Calculated properties

[HSE06 + SOC] Ta₂NiSe₇ [C2/m, monoclinic], holes: S (300 K, doping 1e+18 cm⁻³) = -7 μV/K, S (300 K, doping 1e+19 cm⁻³) = -7 μV/K, S (300 K, doping 1e+20 cm⁻³) = -5 μV/K, S (300 K, doping 1e+21 cm⁻³) = 31 μV/K
[r2SCAN + SOC] diaspore (aluminum oxyhydroxide) [Pnma, orthorhombic], n-type conduction: S (300 K, doping 1e+18 cm⁻³) = -379 μV/K, S (300 K, doping 1e+19 cm⁻³) = -190 μV/K, S (300 K, doping 1e+20 cm⁻³) = -57 μV/K
[HSE06 + SOC] Na₂PtH₄ [I4/mmm, tetragonal], n-type conduction: S (300 K, doping 1e+18 cm⁻³) = -417 μV/K, S (300 K, doping 1e+19 cm⁻³) = -225 μV/K, S (300 K, doping 1e+20 cm⁻³) = -74 μV/K
[r2SCAN + SOC] PbSn₃Te₄ [Pm3̄m, cubic], n-type conduction (remark: The undoped crystal's own electrons and holes change the coefficient by 10 μV/K or more up to 10¹⁹ per cm³ at 300 K, up to 10²⁰ at 600 K and up to 10²⁰ at 900 K, and the second set's often at heavier doping and lower temperature too. Those values, of which some even have their sign reversed, hang on the overlap, and on giving electrons and holes the same relaxation time. r2SCAN can close a real gap. HSE06 gives these bands no gap): S (300 K, doping 1e+18 cm⁻³) = -5 μV/K, S (300 K, doping 1e+19 cm⁻³) = -30 μV/K, S (300 K, doping 1e+20 cm⁻³) = -45 μV/K, S (300 K, doping 1e+21 cm⁻³) = -48 μV/K